At the DFT code (PBE) level, NbN on nitride planes Al·Al·Al·Al·Ga·Al·Al·Ga·Al·Al·Ga·Al on GaN at −1.3% strain, In in channel plane 2 (remark: planes in order from the GaN) shows a sheet electron density of 16.9 10¹²/cm², a mean energy barrier height of 1.49 eV, a smallest buckling amplitude among the nitride planes of 0.59 Å, an electron gas depth of 3.81 Å and a subband spacing of 0.938 eV.
According to DFT-PBE, CuZn (B2) at Zn richness 0.7 has a work function spread of 188 meV and a mean surface stress of 0.802 N/m.
According to r2SCAN+rVV10, CsLuO₂(0001) surface (P6₃/mmc) has a depth of the conduction band minimum below the vacuum level in semilocal DFT of -1.30 eV and a semilocal IP of 1.64 eV.
At the VASP (PBEsol with hybrid band edges) level, MoS₂ doped to 10^19.8 cm⁻³ with niobium and grown at 1100 °C with the anion chemical potential a fraction 1 of the way from the anion-poor to the anion-rich limit (remark: in holes, at the solubility limit) shows a base-10 logarithm of the doping limit per cm³ of 19.96.
At the r2SCAN+rVV10 level, K₃Cu₃Se₂S (Cmcm) shows a calculated smallest direct gap of 0.72 eV.
At the r2SCAN+rVV10 level, CsCl-type LaIn shows a crystal density of 6.92 g/cc, a cohesive energy of the solid of 4.08 eV per atom and a density of states at the Fermi level of 0.41 per eV per atom.
At the r2SCAN+rVV10 level, CuAlSiTe₄ (I4̄) shows a volume per atom of 29.1 Å^3/atom.
At the DFT code (r2SCAN) level, WSe₂ doped to 10^18 cm⁻³ with niobium and grown at 600 °C with the anion chemical potential a fraction 0.1 of the way from the anion-poor to the anion-rich limit shows a base-10 logarithm of the hole concentration per cm³ of 17.76, a thermal ionisation energy of the acceptor of 0.0823 eV and a chemical potential excess over saturation of -0.962 eV.